Calculated properties

Calculations on an isolated sheet of SnTeS4 (No. 10) (layer count 4) with DFT (LDA) yield an EA of 5.42 eV.

With r2SCAN+rVV10, we obtain for the CoAgK2H6 (11-20) surface (No. 164) (film 8.4 angstroms in thickness) an EA of 2.30 eV.

With DFT-r2SCAN, we obtain for tellurium substituting for selenium (TeSe) (site 1 of 2) in a sheet of Sb2Se3 (1-in-18 replacement) (remark: doubtful: the result may have an error that comes from the set-up or the analysis) an EA of 3.86 eV.

With HSEsol, we obtain for the Ge3SSeTe (010) surface (No. 8) (film 9.9 angstroms in thickness) an EA of 4.13 eV.